DFT results

DFT-PBEsol run on YHf2N3, (11-20) film, ca. 10 Å thick, in the ordered crystal's own setting, outermost Y sites occupied by Er finished: DOS near E_F (about ±0.2 eV) = 0.737 states/eV per atom, maximum spin magnetic moment on a single atom = 2.439 μ_B
DFT (r2SCAN) run on ScTiNi2(110) surface (P4/mmm), film thickness 8.5 Å finished: DOS near E_F (about ±0.2 eV) = 0.791 states/eV per atom
BLYP run on Y2RhSi2(100) surface (P4/mbm), film thickness 13.0 Å finished: DOS near E_F (about ±0.2 eV) = 0.704 states/eV per atom
r2SCAN+D3(BJ)-ATM run on Nb2GaC (R-3m), (11-20) surface, 6.2 Å film finished: DOS near E_F (about ±0.2 eV) = 0.585 states/eV per atom
HSEsol run on Ag4Cu3 (C2/m) finished: DOS near E_F (about ±0.2 eV) = 0.217 states/eV per atom
PBEsol+D3(BJ) run on CaAu2Si2(100) surface (I4/mmm), film thickness 10.8 Å finished: DOS near E_F (about ±0.2 eV) = 0.397 states/eV per atom
AM05 run on LaNiCu2 (P-1) finished: DOS near E_F (about ±0.2 eV) = 0.577 states/eV per atom
r2SCAN+SOC run on Zr2TaMoC4(11-20) surface (R3m), film thickness 6.4 Å finished: DOS near E_F (about ±0.2 eV) = 0.402 states/eV per atom
DFT-PBEsol run on Ta5Cr(110) surface (C2/m), film thickness 9.1 Å (remark: doubtful) finished: DOS near E_F (about ±0.2 eV) = 1.139 states/eV per atom
DFT-PBEsol run on HfPd2Ag (P4/mmm), (110) surface, 9.6 Å film finished: DOS near E_F (about ±0.2 eV) = 0.428 states/eV per atom
vdW-DF2 run on Ni6Cu5Al(001) surface (Immm), film thickness 10.7 Å finished: DOS near E_F (about ±0.2 eV) = 0.925 states/eV per atom
optB88-vdW run on TaTi2C3 (P-3m1), (11-20) surface, 9.2 Å film finished: DOS near E_F (about ±0.2 eV) = 0.415 states/eV per atom
DFT (r2SCAN) run on Zr2Ag4Zn3 (Fmmm) finished: DOS near E_F (about ±0.2 eV) = 0.403 states/eV per atom
PBEsol+SOC run on TbNiSb2 (P4/nmm), (100) surface, 4.3 Å film finished: DOS near E_F (about ±0.2 eV) = 2.376 states/eV per atom, maximum spin magnetic moment on a single atom = 5.587 μ_B, magnitude of the largest atomic orbital magnetic moment = 1.778 μ_B
DFT-PBEsol run on TaCo(110) surface (Cmcm), film thickness 4.2 Å finished: DOS near E_F (about ±0.2 eV) = 1.022 states/eV per atom
DFT-PBEsol run on Sc4Pt2CuZn(11-20) surface (R-3m), film thickness 6.9 Å finished: DOS near E_F (about ±0.2 eV) = 0.827 states/eV per atom
DFT (r2SCAN) run on TiCo8(101) surface (I4/mmm), film thickness 9.5 Å (remark: doubtful) finished: DOS near E_F (about ±0.2 eV) = 0.717 states/eV per atom, spin polarization ratio near the Fermi energy = -62.06 %, maximum spin magnetic moment on a single atom = 2.030 μ_B
DFT-PBEsol run on IrRhNi2Al4 (R-3m) finished: DOS near E_F (about ±0.2 eV) = 0.564 states/eV per atom, modulus of rigidity (Hill average) = 37.78 GPa, aggregate Young's modulus Y (VRH) = 106.5 GPa, C11 = 313.8 GPa, C12 = 157.0 GPa, C13 = 119.9 GPa
hybrid DFT (HSE06) run on Sc3Ru2Co(010) surface (Cmmm), film thickness 19.9 Å finished: DOS near E_F (about ±0.2 eV) = 0.444 states/eV per atom
hybrid DFT (HSE06) run on HfMo2Ga2, (100) film, ca. 10 Å thick, in the ordered crystal's own setting, outermost Ga sites occupied by Al finished: DOS near E_F (about ±0.2 eV) = 0.488 states/eV per atom
DFT-PBEsol run on BaLaFeO4(100) surface (I4mm), film thickness 9.4 Å finished: DOS near E_F (about ±0.2 eV) = 0.308 states/eV per atom, spin polarization ratio near the Fermi energy = -60.12 %, maximum spin magnetic moment on a single atom = 3.486 μ_B
HISS+SOC run on Ta3Al (Cmcm) finished: DOS near E_F (about ±0.2 eV) = 0.321 states/eV per atom
HSE06+D3(BJ) run on ScIn2Se4 (R-3m), sheet, thickness 1 layer finished: DOS near E_F (about ±0.2 eV) = 0.421 states/eV per atom
DFT-PBEsol run on Au3Ag2CuIn2(010) surface (Cm), film thickness 7.5 Å finished: DOS near E_F (about ±0.2 eV) = 0.308 states/eV per atom